WC gives CsRbSn2Br6 (R32) (remark: doubtful: it includes the strain energy of another functional's geometry) a formation energy referenced to the R-3c phases of CsSnBr3 and RbSnBr3 of 0.953 meV/atom.